Task: estimate the r2SCAN result for the CsCl-type NiAl(110) / about 10 Å of melt-quenched Ti2ON / CsCl-type NiAl(110) junction (the lowest in energy of 3 small samples, listed from the bottom up, close-packed rows parallel) (remark: a learned potential made the glass).
Answer: net areal charge density σ_Bader of the lower NiAl -1.7 e/nm², net Bader charge of the Ti2ON normalised by interface area 3.6 e/nm² and areal net Bader charge of the upper NiAl -1.9 e/nm²

Task: estimate the r2SCAN+rVV10 result for the CsCl-type NiAl(110) / one sheet of 2H-MoS2 / CsCl-type NiAl(110) junction (listed from the bottom up, matched at 9:12:9 surface cells, strained by up to 1.7%, each crystal's close-packed rows turned from the last one's by 14° then 14°, taking the sheet's zigzag rows) (remark: an idealized interface).
Answer: net areal charge density σ_Bader of the lower NiAl 2.9 e/nm², net Bader charge per area of the 2H-MoS2 -5.7 e/nm² and areal net Bader charge of the upper NiAl 2.8 e/nm²